Calculated properties

HfO2(-111) (monoclinic, clean surface), Br atom (in Br3Si; bonded to Si) of reacted SiBr4 (split into Br3Si (on Hf and O) and Br (on Hf)), coverage 0.76 × 10¹⁴ cm⁻² by PBEsol ΔSCF on r²SCAN+rVV10 geometries (remark: its lab check passed, but had no case like this; other products may be lower) → E_B(Br 3d5/2) (adsorbate-free surface E_vac = 0, calibrated to one experimental line) 75.89 eV
amorphous Si3N4 terminated with 4.3 F and 4.3 NH per nm², Br atom (no bond to the surface; accepting 2 H bonds from N) of reacted HBr (split into Br (with no bond to the surface) and H (on N)), coverage 0.86 × 10¹⁴ cm⁻² by r²SCAN ΔSCF on r²SCAN+rVV10 geometries (remark: its lab check passed, but had no case like this; one small patch, and a learned potential made the glass; the surface is metastable, as it has a lower form; other products may be lower) → E_B(Br 3d5/2) (adsorbate-free surface E_vac = 0, calibrated to one experimental line) 71.99 eV